Simulation summary

1. rhombohedral BrPb$_2$Sb (R$\bar{3}$m): HSE06 with spin-orbit coupling HSE06 energy gap without minus with spin-orbit interaction 0.09 eV, band gap calculated using HSE06 without spin–orbit coupling 0.09 eV
2. rhombohedral FPb$_2$Sb (R$\bar{3}$m): HSE06 with spin-orbit coupling HSE06 energy gap without minus with spin-orbit interaction 0.00 eV, band gap calculated using HSE06 without spin–orbit coupling 0.00 eV
3. rhombohedral Au$_4$BaBiCs$_3$Sr (R3m): HSE06 with spin-orbit coupling HSE06 energy gap without minus with spin-orbit interaction 0.00 eV
4. PoTeSe (P3m1): HSE06 with spin-orbit coupling HSE06 energy gap without minus with spin-orbit interaction 0.67 eV, band gap calculated using HSE06 without spin–orbit coupling 0.67 eV
5. ThTe2 (P-62m): HSE06 with spin-orbit coupling HSE06 energy gap without minus with spin-orbit interaction 0.00 eV
6. CdSb2 (I41/amd): HSE06 with spin-orbit coupling HSE06 energy gap without minus with spin-orbit interaction 0.00 eV, band gap calculated using HSE06 without spin–orbit coupling 0.00 eV
7. BeSb2 (R-3m): HSE06 with spin-orbit coupling HSE06 energy gap without minus with spin-orbit interaction 0.00 eV, band gap calculated using HSE06 without spin–orbit coupling 0.00 eV
8. monoclinic SeSiTe (P2$_1$/m): HSE06 with spin-orbit coupling HSE06 energy gap without minus with spin-orbit interaction 0.00 eV, band gap calculated using HSE06 without spin–orbit coupling 0.00 eV
9. tetragonal ordered HgGe$_{0.5}$Si$_{0.5}$As$_2$ (I$\bar{4}$): HSE06 with spin-orbit coupling HSE06 energy gap without minus with spin-orbit interaction 0.08 eV